Computed values

Task: estimate the HSE06 hybrid DFT result for the (O_N + V_Ga) complex in hexagonal GaN (charge 0, spin 1, about Cs symmetry, nucleus: Ga with 4 N at 1.92 to 1.95 Å, 1.92 Å from the atom with the most spin, mean of 2 alike, the lower in isotropic coupling's size of 2 such) (remark: the ground state is unsure).
Answer: ⁶⁹Ga quadrupole coupling constant 10.9 MHz, electric field gradient asymmetry parameter 0.38, Voronoi atomic spin population ρ -0.005 electrons, s-orbital spin population in the atom's PAW sphere -0.006 electrons, p-projected spin magnetization within the atom's PAW sphere -0.011 electrons and atomic d spin population ρd (PAW sphere) 0.009 electrons